Formula	Space group	Case	Theory	Mean atomic volume [Å³ per atom]
GaSc3N4	C2/m	-	HSE06	10.9
AsB₂P	#115	4 GPa	PBEsol	12.2